## Ga₄NAs₃ (Amm2), Ga-site Si (next to 2 N), 1/16 substitution
r²SCAN results
energy of substitution: -0.2 eV

## CsAlTe₂ (C2), Te-site I (4-fold site), 1/16 substitution
DFT-LDA results
remark: doubtful: it includes the strain energy of another functional's geometry
energy of substitution: 0.2 eV